First-principles data

Boltzmann equation in PET-MAD, on a structure that the potential relaxed and DFT didn't, with Al's mass set to 69.7 gives ZnAlGeN3 (C222_1) (temperature: 300, mass of: Al, mass: 69.7) an orientationally averaged κph at T = 300 K from the BTE with a machine-learned force field and an artificial mass for one element of 80.10 W/m-K, a maximum directional κ_lat at T = 300 K from the phonon BTE with an ML potential and an artificial mass for one element of 85.79 W/m-K, a Boltzmann-transport lattice thermal conductivity κl along the poorest-conducting direction at 300 K from a machine-learned force field after mass substitution on one element of 72.83 W/m-K, a κ_lat anisotropy (max/min) at 300 K from the phonon BTE using an ML potential, with mass substitution on one element of 1.18, an average isotopically pure lattice thermal conductivity at 300 K (BTE, machine-learning potential, atomic mass of one element changed) of 88.89 W/m-K and an average phonon linewidth-to-frequency ratio at 300 K from the Boltzmann transport equation using a machine-learned potential with the mass of one element altered of 0.39 %. DFT-PBEsol predicts that Ni3H2Se (P4/nmm) has a G of 37 GPa and a modulus of elasticity of 92 GPa. DFT-HSE06 predicts that Sb3O3(BO3) (P6_3/m) has an εs of 12.3. DFT-HSE06 gives Li2CaGe2Te4 (R-3m) a computed bandgap of 2.09 eV. AMSET without the carriers' screening of phonons (r²SCAN's bands fitted to HSE06's, with spin-orbit coupling) gives CsCuO (Pnma) (temperature: 600, bands: hse06, carriers: holes, doping: 19) an AMSET-calculated hole mobility μh at 600 K of 2 cm²/Vs, a hole drift mobility along the second-best axis at T = 600 K from AMSET of 0.0 cm²/Vs, a fraction of hole scattering due to polar phonons in the pure crystal at 600 K of 96 %, a Fröhlich scattering rate for holes in the pristine material at 600 K of 969.9 per ps, a hole mobility at p = 10¹⁹ cm⁻³ and 600 K (AMSET) of 2 cm²/Vs and an electrical conductivity σ computed with AMSET for 10¹⁹ cm⁻³ hole doping at 600 K of 3 S/cm. DFT-r2SCAN predicts that Li3UN3 (Pm-3m) has a ρ of 6.03 g/cm^3, a ΔE vs. competing phases of -119 meV/atom and an energy of cohesion of 4.67 eV atom⁻¹. linear response in PBEsol predicts that BaPb (Cmcm) has an electron-phonon coupling constant λ of 0.22. Boltzmann equation in r²SCAN+U gives CoMnO3 (R-3) a coherence fraction κC/κL at 300 K (r2SCAN+U, BTE) of 1.00 % and an average phonon linewidth-to-frequency ratio at 300 K from the Boltzmann transport equation with r2SCAN+U of 1.00 %. r²SCAN+DMFT at 600 K with a fixed double counting predicts that RaFe2As2 (I4/mmm) (double counting: fixed, bands: r2scan, kelvin: 600) has a resistivity change with the assumed scattering rate scaled by 0.1 of 16 % and an electronic thermal conductivity κe in the paramagnetic state at 600 K from DMFT of 5.4 W/m-K. Boltzmann equation in PET-MAD, on a structure that the potential relaxed and DFT didn't gives Cd2SnSiAs4 (I-4) (temperature: 300, grain: 50) a κl,avg (grain size 50 nm, 300 K, MLIP-BTE) of 2.13 W/m-K. r²SCAN+U gives calcite-type iron borate (remark: without LO-TO splitting) a highest optical phonon frequency at Γ of 1227 cm-1. DFT-HSE06 predicts that Cs5SnBi2P (Pnma) has a computed bandgap of 0.88 eV. r²SCAN+rVV10 predicts that CsCu2VTe4 (C2) has a net magnetization of 0.00 μ_B/atom. DFT-r2SCAN gives Cu2In3Al (P4/nmm) a Fermi velocity (RMS average) of 11.39 10⁵ m/s, a ħω_p,a of 7.60 eV, a b-axis plasma energy ħω_p of 7.60 eV and a plasma frequency ωp along c of 6.83 eV. DFT-r2SCAN gives niobium dioxide (NbO2) (I4_1/amd) a computed bandgap of 0.00 eV. Experiment gives NbO2 (I41/a) a band gap of 0.88 eV. Boltzmann equation in the hybrid HSE06 gives MnIn2O4 (Fd-3m) (temperature: 300) (remark: without scattering by spins) an average lattice thermal conductivity at 300 K (HSE06) of 19.2 W/m-K, a lattice thermal conductivity along the least conductive direction at 300 K (BTE, HSE06) of 19.18 W/m-K and a lattice thermal conductivity anisotropy ratio κ_max/κ_min at 300 K (BTE, HSE06) of 1.00. DFT-r2SCAN predicts that the anti-ThCr2Si2-type La2BiO2 (102) surface has a surface energy of 0.72 J m-2. G0W0@r²SCAN (with r²SCAN's spin-orbit coupling added) gives Cs3AgAl4O8 (Pca21) a computed lowest direct energy gap at the G0W0 level including spin–orbit interaction of 4.79 eV and a smallest vertical gap minus band gap by single-shot GW including spin-orbit effects of 0.02 eV. r²SCAN+U predicts that BeV2O4 (I41/a) (remark: the crystal is unstable) has a negative of the reaction energy with ice of 0.68 eV per molecule. DFT-r2SCAN gives Cs2MgSnCl6 (Fm-3m) a computed bandgap of 3.45 eV. r²SCAN+rVV10 gives PbLuMn2Te8 (P3m1) a formation energy from the elements of -0.49 eV atom⁻¹. DD-RSH-CAM with spin-orbit coupling gives bismuth titanate (Bi4Ti3O12) (R-3) a computed DD-RSH-CAM minimum direct gap minus fundamental gap of 0.09 eV. DFT-r2SCAN gives the Fe2Ni (101) surface (I4/mmm) a surface energy of 2.32 J m-2. DFT-HSE06 gives PaBO4 (I4_1/amd) a computed direct band gap of 4.38 eV and a computed band-gap energy (incl. SOC) of 4.23 eV. r²SCANh predicts that Cs2Au2CdP2 (C2/m) has a computed direct band gap of 2.34 eV, a computed band-gap energy (incl. SOC) of 1.87 eV, a ρ of 5.18 g/cm^3 and a ΔE vs. competing phases of 17 meV/atom. DFT-r2SCAN gives double perovskite Cs2NaBiF6 a net magnetization of 0.00 μ_B/atom. DFT-r2SCAN predicts that antiperovskite Mn3HgN has a lowest energy among non-FM spin configurations, referenced to FM of -29 meV per magnetic atom. DFT-r2SCAN predicts that AuScO2 (R-3m) (temperature: 300) has a highest principal lattice thermal conductivity (LTC) at 300 K from an r2SCAN phonon BTE calculation of 21.66 W/m-K, an isotopically pure average lattice thermal conductivity at 300 K (r2SCAN, BTE) of 17.52 W/m-K, a four-phonon scattering fraction for heat-carrying modes at 300 K from the Boltzmann transport equation with r2SCAN of 14.0 %, a phonon mean free path at 50% cumulative lattice thermal conductivity at 300 K (BTE, r2SCAN) of 41.5 nm, a lattice thermal conductivity κa at 300 K from r2SCAN BTE calculations of 15.44 W/m-K and a lattice thermal conductivity along the b axis at 300 K (BTE, r2SCAN) of 15.44 W/m-K. DFT-r2SCAN gives Sc2MgTiB4N2 (R3m) a formation energy from the elements of -1.14 eV atom⁻¹. Boltzmann equation in PET-MAD, on a structure that the potential relaxed and DFT didn't gives AlW2O2F9 (P4/m) (temperature: 300) an average κL at 300 K (MLIP, BTE) of 2.60 W/m-K, a largest principal value of the lattice thermal conductivity tensor at 300 K (machine learning interatomic potential, phonon BTE) of 4.49 W/m-K, a smallest principal value of the MLIP-based BTE lattice thermal conductivity tensor at 300 K of 1.66 W/m-K, a ratio of largest to smallest principal lattice thermal conductivity at 300 K from the phonon Boltzmann equation with a machine-learnt potential of 2.70, an isotopically pure mean κL at 300 K (MLIP, BTE) of 2.61 W/m-K and an average phonon linewidth-to-frequency ratio at 300 K from the Boltzmann transport equation with a machine-learned interatomic potential of 7.52 %. r²SCAN+U gives Na3CaFe2(PO4)3 (C2/m) a G of 45 GPa and a modulus of elasticity of 116 GPa. DFT-HSE06 gives Gd2SbO2 (Cmce) (temperature: 300) a Γ_4ph/Γ_total of heat-carrying modes (300 K, BTE, HSE06) of 7.1 % and a mean free path above which phonons carry half of the heat at 300 K (Boltzmann transport, HSE06) of 15.8 nm.